First-principles data

surface step CH3CH2CH2C(ads) → CH3CH2CHC(ads) + H(ads) on CsCl-structured RuSi(110) with mixed Ru/Si termination by RPBE//rev-vdW-DF2 -> ETS − EIS, with the adsorbed reactant as initial state 0.53 eV
the reaction cyclo[CH(SiH)CHCHCHCH]* → (Cp)* + SiH* on Si-terminated hexagonal MoSi2(10-11) by optB88-vdW//rev-vdW-DF2 (remark: the same calculation in rev-vdW-DF2 missed its lab check) -> ETS − EIS, with the adsorbed reactant as initial state 0.83 eV
cleavage of hydrogen from surface-bound CH2CH, with CH2C and H both staying adsorbed, on Mo3Si(110) terminated by silicon by RPBE//rev-vdW-DF2 -> ETS − EIS, with the adsorbed reactant as initial state 0.74 eV
reaction Rh(acac)(CO)2* → Rh(CO)2* + acac* on Rh(111) precovered with 5.7 NH per nm², 1.57 nm² cell, acac: acetylacetonate by RPBE//rev-vdW-DF2 (remark: DFT didn't follow the whole path) -> ETS − EIS, with the adsorbed reactant as initial state 2.39 eV, apparent activation energy relative to the gas-phase reactant 2.20 eV, ETS(covered) − ETS(clean), both relative to the gas phase 1.97 eV
*SiBr3 → *SiBr2 + *Br over Mo(111) by optB88-vdW//rev-vdW-DF2 (remark: the same calculation in rev-vdW-DF2 missed its lab check) -> ETS − EIS, with the adsorbed reactant as initial state 0.11 eV
*CH3C → *CH2C + *H over Cu(111) by rev-vdW-DF2 (remark: this method missed its lab check) -> ETS − EIS, with the adsorbed reactant as initial state 1.15 eV
cleavage of chlorine from surface-bound SiBrCl2, with SiBrCl and Cl both staying adsorbed, on NbSi2(10-12) terminated by silicon by r²SCAN+rVV10//rev-vdW-DF2 (remark: the same calculation in rev-vdW-DF2 missed its lab check) -> ETS − EIS, with the adsorbed reactant as initial state 0.24 eV
splitting of Co(CH2CCH2)(CO)3* into co-products Co(CO)3* and CH2CCH2* on the (0001) face of cobalt by rev-vdW-DF2 (remark: this method missed its lab check) -> ETS − EIS, with the adsorbed reactant as initial state 0.41 eV
*CH2NHC → *CHNHC + *H over Ru(10-11) by r²SCAN+rVV10//rev-vdW-DF2 (remark: the same calculation in rev-vdW-DF2 missed its lab check) -> ETS − EIS, with the adsorbed reactant as initial state 0.35 eV
cleavage of bromine from surface-bound TiBr4, with TiBr3 and Br both staying adsorbed, on C54-TiSi2(111) terminated by silicon by rev-vdW-DF2 (remark: this method missed its lab check) -> ETS − EIS, with the adsorbed reactant as initial state 0.22 eV, apparent activation energy relative to the gas-phase reactant -0.77 eV
reaction cyclo[CH(Si)CHCHCHCH]* → (Cp)* + Si* on Sc/Si-terminated ScSi(010) (axes c < a < b) by RPBE//rev-vdW-DF2 (remark: the saddle has no imaginary mode on a rigid slab) -> ETS − EIS, with the adsorbed reactant as initial state 0.28 eV
SiCl2SiCl3(a) → SiCl3(a) + SiCl2(a) at the Si-terminated CoSi2(111) surface by RPBE//rev-vdW-DF2 -> ETS − EIS, with the adsorbed reactant as initial state 0.63 eV
SiHF(ads) → SiH(ads) + F(ads) on NiSi(111) with mixed Ni/Si termination by r²SCAN+rVV10//rev-vdW-DF2 (remark: the same calculation in rev-vdW-DF2 missed its lab check; the surface itself rearranges) -> ETS − EIS, with the adsorbed reactant as initial state 0.25 eV
CH3CH(CH2)NCHCNC(CH2)CH3* decomposition to CH3C(CH2)NCCHN* + CH3CHCH2* on an Ni-terminated δ-Ni2Si(100) slab with axes labelled so that b < a < c by rev-vdW-DF2 (remark: this method missed its lab check) -> ETS − EIS, with the adsorbed reactant as initial state 1.19 eV
the reaction CH4* → CH3* + H* on Si-terminated tetragonal WSi2(112) by RPBE//rev-vdW-DF2 -> ETS − EIS, with the adsorbed reactant as initial state 1.57 eV, apparent activation energy relative to the gas-phase reactant 1.64 eV
dissociation of adsorbed IrCl into adsorbed Ir and Cl on Ir(111) by RPBE//rev-vdW-DF2 -> ETS − EIS, with the adsorbed reactant as initial state 1.41 eV
cleavage of hydrogen from surface-bound CH2NH2, with CH2NH and H both staying adsorbed, on NiSi2(111) terminated by silicon by rev-vdW-DF2 (remark: this method missed its lab check) -> ETS − EIS, with the adsorbed reactant as initial state 0.99 eV
the reaction Al(CH3)Cl2* → Al(CH3)Cl* + Cl* on Al/Sc-terminated Al3Sc(111) by r²SCAN+rVV10//rev-vdW-DF2 (remark: the same calculation in rev-vdW-DF2 missed its lab check) -> ETS − EIS, with the adsorbed reactant as initial state 0.09 eV, apparent activation energy relative to the gas-phase reactant -1.67 eV
CH2NH2(ads) → CHNH2(ads) + H(ads) on HfN(100) with mixed Hf/N termination by rev-vdW-DF2 (remark: this method missed its lab check; the program warned about an electronic state) -> ETS − EIS, with the adsorbed reactant as initial state 1.56 eV
surface reaction Mo(HCl)(NH)Cl4(ads) → Mo(NH)Cl4(ads) + HCl(ads) on Mo/N-terminated β-Mo2N(001) by RPBE//rev-vdW-DF2 -> ETS − EIS, with the adsorbed reactant as initial state 0.63 eV
CH2NH2(a) → CH2(a) + NH2(a) at the Al-terminated Al3Ti(110) surface by rev-vdW-DF2 (remark: this method missed its lab check) -> ETS − EIS, with the adsorbed reactant as initial state 1.26 eV
reaction Al(CH3CH(CH2)CH3)(Me-amd)* → Al(CH3CH(CH2)CH3)* + Me-amd* on Al-terminated θ-CuAl2(001), Me-amd: N,N'-dimethylacetamidinate by r²SCAN+rVV10//rev-vdW-DF2 (remark: the same calculation in rev-vdW-DF2 missed its lab check; the saddle has no imaginary mode on a rigid slab; DFT didn't follow the whole path) -> ETS − EIS, with the adsorbed reactant as initial state 1.10 eV
decomposition of adsorbed Ti(CH2)(CH3) to adsorbed Ti(CH3) and adsorbed CH2 on N/Ti-terminated TiN(100) by rev-vdW-DF2 (remark: this method missed its lab check) -> ETS − EIS, with the adsorbed reactant as initial state 1.95 eV
reaction Ti(C6H6)* → Ti(cyclo[CCHCHCHCHCH])* + H* on Si-terminated TiSi(210) (axes b < c < a) by RPBE//rev-vdW-DF2 (remark: the barrier may be too low, as DFT didn't follow the whole path) -> ETS − EIS, with the adsorbed reactant as initial state 1.15 eV